WC run on GaBN2 (space group P-4m2, tetragonal) (remark: doubtful: it includes the strain energy of another functional's geometry) finished: alloy formation enthalpy from the F-43m parent compounds BN and GaN = 334.3 meV per atom